Simulation summary

Task: estimate the ωB97M(2)//PBE0-D3(BJ) result for the gas-phase reaction IrCp(CO)(PF3) → IrCp(PF3) + CO (remark: not checked against measurements).
Answer: bond dissociation energy at 298 K (as an enthalpy) 306.3 kJ/mol

Q: What does CCSD(T)//PBE0-D3(BJ) give for the gas-phase reaction SnEt → Sn + Et (remark: spin-orbit coupling is treated only roughly)?
A: The bond dissociation energy at 298 K (as an enthalpy) is 173.5 kJ/mol.

Q: What does PBE0-D3(BJ) give for the gas-phase reaction Te(OiPr)2 → Te(OiPr) + OiPr (remark: not checked against measurements)?
A: The bond dissociation energy at 298 K (as an enthalpy) is 230.4 kJ/mol and the reaction entropy at 298 K and 1 bar is 198 J/(mol K).

Q: What does PBE0-D3(BJ) give for the gas-phase reaction WOCl4(AsH3) → WOCl4 + AsH3 (remark: this method missed its lab check)?
A: The bond dissociation energy at 298 K (as an enthalpy) is 34.7 kJ/mol and the reaction entropy at 298 K and 1 bar is 147 J/(mol K).

Q: What does ωB97M(2)//PBE0-D3(BJ) give for the gas-phase reaction BMe2F → BMeF + Me (remark: not checked against measurements)?
A: The bond dissociation energy at 298 K (as an enthalpy) is 447.2 kJ/mol.

Q: What does ωB97M-V//PBE0-D3(BJ) give for the gas-phase reaction Mo(EtCp)(CO)2(NO) → Mo(CO)2(NO) + EtCp (remark: not checked against measurements; unsure, as CCSD(T) disagrees)?
A: The bond dissociation energy at 298 K (as an enthalpy) is 498.5 kJ/mol, the ΔGr at 298 K and 1 bar is 434 kJ/mol, the ΔGr at 500 K and 1 bar is 388 kJ/mol and the ΔGr at 700 K and 1 bar is 342 kJ/mol.

Q: What does CCSD(T)//PBE0-D3(BJ) give for the gas-phase reaction ReO3Cl → ReO3 + Cl?
A: The bond dissociation energy at 298 K (as an enthalpy) is 397.8 kJ/mol.

Task: estimate the ωB97M(2)//PBE0-D3(BJ) result for the gas-phase reaction B(NiPr2)3 → B(NiPr2)2 + NiPr2 (remark: not checked against measurements).
Answer: bond dissociation energy at 298 K (as an enthalpy) 400.6 kJ/mol

Q: What does r2SCAN-D4//PBE0-D3(BJ) give for the gas-phase reaction Mg(iBu)Cl → MgCl + iBu (remark: not checked against measurements)?
A: The bond dissociation energy at 298 K (as an enthalpy) is 222.9 kJ/mol.

Task: estimate the ωB97M(2)//PBE0-D3(BJ) result for the gas-phase reaction Zn(SMe)2 → Zn(SMe) + SMe (remark: not checked against measurements).
Answer: bond dissociation energy at 298 K (as an enthalpy) 322.2 kJ/mol

Q: What does ωB97M-V//PBE0-D3(BJ) give for the gas-phase reaction AsH2(SH) → AsH2 + SH (remark: not checked against measurements)?
A: The bond dissociation energy at 298 K (as an enthalpy) is 251.4 kJ/mol, the ΔGr at 298 K and 1 bar is 210 kJ/mol, the ΔGr at 500 K and 1 bar is 181 kJ/mol and the ΔGr at 700 K and 1 bar is 153 kJ/mol.

Task: estimate the r2SCAN-D4//PBE0-D3(BJ) result for the gas-phase reaction ZnMe(NHtBu) → ZnMe + NHtBu (remark: not checked against measurements).
Answer: bond dissociation energy at 298 K (as an enthalpy) 308.8 kJ/mol

Task: estimate the CCSD(T)//PBE0-D3(BJ) result for the gas-phase reaction AlH2(OMe) → AlH(OMe) + H (remark: not checked against measurements).
Answer: bond dissociation energy at 298 K (as an enthalpy) 355.5 kJ/mol

Q: What does ωB97M-V//PBE0-D3(BJ) give for the gas-phase reaction Hf(MeCp)H3 → Hf(MeCp)H2 + H (remark: not checked against measurements)?
A: The bond dissociation energy at 298 K (as an enthalpy) is 334.7 kJ/mol, the ΔGr at 298 K and 1 bar is 296 kJ/mol, the ΔGr at 500 K and 1 bar is 269 kJ/mol and the ΔGr at 700 K and 1 bar is 242 kJ/mol.

Task: estimate the r2SCAN-D4//PBE0-D3(BJ) result for the gas-phase reaction Ti(C5Me5)Br3 → Ti(C5Me5)Br2 + Br (remark: the functionals disagree widely).
Answer: bond dissociation energy at 298 K (as an enthalpy) 323.9 kJ/mol

Q: What does ωB97M(2)//PBE0-D3(BJ) give for the gas-phase reaction WF3(OH)3 → WF2(OH)3 + F?
A: The bond dissociation energy at 298 K (as an enthalpy) is 454.2 kJ/mol.

Task: estimate the CCSD(T)//PBE0-D3(BJ) result for the gas-phase reaction AsMe2I → AsMe2 + I.
Answer: bond dissociation energy at 298 K (as an enthalpy) 219.6 kJ/mol

Task: estimate the ωB97M(2)//PBE0-D3(BJ) result for the gas-phase reaction GeMeCl3 → GeMeCl2 + Cl.
Answer: bond dissociation energy at 298 K (as an enthalpy) 396.9 kJ/mol

Task: estimate the CCSD(T)//PBE0-D3(BJ) result for the gas-phase reaction SnCl4(NHMe2) → SnCl4 + HNMe2 (remark: not checked against measurements).
Answer: bond dissociation energy at 298 K (as an enthalpy) 82.3 kJ/mol

Task: estimate the CCSD(T)//PBE0-D3(BJ) result for the gas-phase reaction Ti(MeCp)Br3 → Ti(MeCp)Br2 + Br.
Answer: bond dissociation energy at 298 K (as an enthalpy) 300.0 kJ/mol

Q: What does CCSD(T)//PBE0-D3(BJ) give for the gas-phase reaction SnMe3(OH) → SnMe3 + OH (remark: not checked against measurements)?
A: The bond dissociation energy at 298 K (as an enthalpy) is 402.1 kJ/mol.

Q: What does r2SCAN-D4//PBE0-D3(BJ) give for the gas-phase reaction ScCp2(OtBu) → ScCp2 + OtBu (remark: not checked against measurements)?
A: The bond dissociation energy at 298 K (as an enthalpy) is 433.0 kJ/mol.

Task: estimate the ωB97M(2)//PBE0-D3(BJ) result for the gas-phase reaction InMe2(acac) → InMe(acac) + Me (acac: acetylacetonato) (remark: not checked against measurements).
Answer: bond dissociation energy at 298 K (as an enthalpy) 280.3 kJ/mol

Q: What does PBE0-D3(BJ) give for the gas-phase reaction AuMe3(py) → AuMe3 + pyridine (py: pyridine) (remark: this method missed its lab check)?
A: The bond dissociation energy at 298 K (as an enthalpy) is 121.7 kJ/mol and the reaction entropy at 298 K and 1 bar is 183 J/(mol K).